SevenNet-0 (machine-learned potential) run on GdCo₉Si₂ (I4₁/amd, tetragonal) finished: ΔHf = -0.34 eV/atom
vdW-DF-cx run on La₂Y₃PdPt (P1̄, triclinic) (remark: doubtful: it includes the strain energy of another functional's geometry) finished: ΔHf = -0.62 eV/atom